triclinic AuFe₈Se₁₅ in No. 1 | r2SCAN | max. atomic moment 3.32 μB | magnetization 0.02 T | energy advantage of parallel spin alignment over the best alternative arrangement -125 meV per magnetic atom
tetragonal Al₂Mg₄Th in No. 136 | r2SCAN | magnetic moment 0.00 μ_B/atom
trigonal Nb₂Mn₂Mg₂O₉ in No. 165 | HSE06 | calculated electronic band gap 3.60 eV
Ruddlesden-Popper Sr2ZrO4 in I4/mmm, (110) surface | r²SCAN+rVV10 | surface formation energy 1.12 J m-2
ScPtGe in Pnma | r2SCAN | V/N 17.4 Å³/atom
trigonal TeSe(11-20) surface in No. 152 | r²SCAN+rVV10 | surface formation energy 0.25 J m-2
tetragonal PdTiZr in No. 129 | r2SCAN | E_form -0.45 eV/atom
tetragonal Cu₂HoGe₂(103) surface in No. 139, slab: large | r2SCAN | E_ads(H) from r2SCAN 0.074 eV | E_ads of CO (r2SCAN) -0.86 eV | r2SCAN adsorption energy of H relative to that of CO 0.93 eV
orthorhombic NiTi₄Si₄ in No. 62 | r2SCAN | E_form -0.79 eV/atom
triclinic NbZr₂BiO₈ in No. 2 | r²SCAN+rVV10 | shear modulus μ 69 GPa | modulus of elasticity in tension 179 GPa
tetragonal CuRh₂Zr in No. 123 | r²SCAN+rVV10 | a-axis plasma frequency 4.62 eV | b-axis plasma frequency 4.62 eV | c-axis plasma frequency 3.75 eV | maximum plasma frequency over all directions 4.62 eV
orthorhombic NiRb₂As₂ in No. 63, neutral missing Ni atom, Ni-rich | r2SCAN | defect formation enthalpy ΔHf 0.86 eV
double perovskite WNiBa₂O₆, neutral missing Ni atom | r²SCAN+U | net magnetic moment of the vacancy supercell relative to the pristine supercell 0.00 μB
monoclinic Mg₂TeO₅(100) surface in No. 15 | r2SCAN | ionization potential 6.96 eV
cubic AuNb₆Ta(211) surface in No. 200 | r2SCAN | surface formation energy 2.44 J m-2
AgIn2I3 in Pnma | r²SCAN+rVV10 | V/N 36.6 Å³/atom
hexagonal Nb₃SeS₃ in No. 176 | r²SCAN+rVV10 | V/N 20.3 Å³/atom
monoclinic Ca₃Li₄Si₂N₆ in No. 12 | r2SCAN | shear modulus μ 78 GPa | modulus of elasticity in tension 188 GPa
tetragonal PbAu₂Ca₂ in No. 127 | r2SCAN | mass per unit volume 9.09 g/cm³ | E_hull (compound itself excluded from the hull) -14 meV per atom | E_coh 3.53 eV/atom | electronic density of states at the Fermi level N(EF) 0.37 per eV per atom
trigonal Nb₂AgSe₄ in No. 156 | r²SCAN+rVV10 | sliding energy barrier 2.78 meV Å⁻² | energy barrier for interlayer sliding at the more resistant gap if two exist 2.78 meV Å⁻²
cubic CdCu₂Zr(210) surface in No. 225 | r2SCAN | surface formation energy 1.85 J m-2
orthorhombic Ga₃Co₂Sc in No. 63 | r²SCAN+rVV10 | V/N 14.4 Å³/atom
Chevrel-phase Mo₃Se₄ | r2SCAN | shear modulus μ 20 GPa | modulus of elasticity in tension 50 GPa
orthorhombic Ir₁₃Fe₃ in No. 38 | r2SCAN | degree of elongation of the equilibrium particle shape 1.003 | flatness of the equilibrium crystal habit 1 | Wulff-shape surface energy Σγ_hkl A_hkl/ΣA_hkl 2.46 J m-2 | E_form (5 nm NP) 0.220 eV/atom